{"formula": "Tl3PbCl5", "sg": "P4_1, no. 76", "xc": "r2SCAN+rVV10 shifted to the HSE06 gap", "onset of direct absorption at 1 per μm [eV]": 4.04, "computed onset above band gap [eV]": 0.11, "onset of direct absorption at 10 per μm [eV]": 4.23, "direct absorption at 589 nm [per μm]": 0.00, "efficiency of an ideal solar cell 0.5 μm thick by direct absorption [%]": 0.0}